Computed values

According to HSE06 ΔSCF on r2SCAN+rVV10 geometries, a C atom (bonded to H and 2 C) of intact adsorbed acetylacetone (enol) on aminated (001) surface of monoclinic HfO2 with 3.8 bridging NH2 and 3.8 bridging OH groups per nm² (coverage 0.95 per nm²) (remark: not checked against measurements; the surface is metastable, as it has a lower form; at best metastable, as a reacted form is lower) has a ΔBE(C 1s) vs. C bonded to H and 2 C in Hacac(g) of -0.21 eV.

At the r2SCAN ΔSCF on r2SCAN+rVV10 geometries level, a C atom (in a molecule with no bond to the surface; bonded to 3 H and N; one of 6 alike) of intact adsorbed HfCp(NMe2)3 on β-Si3N4(0001) surface with 6.0 NH2 and 6.0 NH groups per nm² (coverage 0.67 per nm²) (remark: not checked against measurements) shows a C 1s core-level shift (CLS) from the C site with 3 H and one N as bonded neighbors in gas-phase Hf(C5H5)(NMe2)3 of -0.58 eV, an initial-state term of the carbon 1s core-level shift (CLS), taking carbon bonded to 3 H and N in an isolated (C₅H₅)Hf[N(CH₃)₂]₃ molecule as zero of -0.03 eV and an electronic relaxation component of the C 1s core-electron binding energy (CEBE) shift from C coordinated by 3 H and one N in gas-phase (C5H5)Hf[N(CH3)2]3 of -0.55 eV.

According to r2SCAN ΔSCF on r2SCAN+rVV10 geometries, a C atom (in C12H33HfN4; bonded to 3 H and N; C-N 1.48 Å) of reacted Hf(NEtMe)4 (turned into C12H33HfN4 (with H from the slab, on O)) on amorphous SiO2 bearing 4.1 OH groups per square nanometer (coverage 0.69 per nm²) (remark: not checked against measurements; one small patch, and a learned potential made the glass; the surface is metastable, as it has a lower form; other products may be lower) has a carbon 1s core-electron binding-energy shift relative to C bonded to 3 H and N in gaseous Hf(NEtMe)4, averaged over 4 such atoms of -0.14 eV, a ground-state (initial-state) contribution to the C 1s binding-energy shift relative to C bonded to 3 H and N in gaseous Hf(NEtMe)4, averaged over 4 such atoms of 0.48 eV and a screening contribution to the C 1s CLS relative to gas-phase TEMAHf (C bonded to 3 H and N, averaged over 4 such atoms) of -0.62 eV.

At the HSE06 ΔSCF on r2SCAN geometries level, the C-La pair (C(O)–La(Zr)) in baddeleyite (ZrO2) (charge -1, on the O site with 4 Zr at 2.15 to 2.27 Å, atom: C with 1 O at 1.54 Å, 3 Zr at 2.10 to 2.37 Å and 1 La at 2.48 Å, part of the defect) (remark: such values missed their lab check) shows a C 1s core-level shift with respect to the carbon interstitial in the +4 charge state of -10.00 eV.